Calculated properties

Crystal & System & Functional & Adsorbate-induced vacuum level shift relative to the adsorbate-free surface [eV] \\
\hline
hydroxylated α-cristobalite SiO$_{2}$(101) (single silanols, 4.9 OH/nm²) & intact adsorbed TiI4, surface coverage 0.61 nm⁻² & r2SCAN on r2SCAN+rVV10 geometries & 0.26 \\